Computed values

[HISS] missing O atom near the interface of amorphous Al2O3 with amorphous InGaZn4O7, site in the amorphous Al2O3 film, 4.1 Å off interface 1, CN = 3 (Al), electron chemical potential at the a-InGaZn4O7 VBM, with respect to O2 molecules (remark: one site in one model; the defect moves or rebonds away from this site; not converged with the cell's size; a lower structure may be missing; not checked against measurements): formation energy (charge +2) = -2.59 eV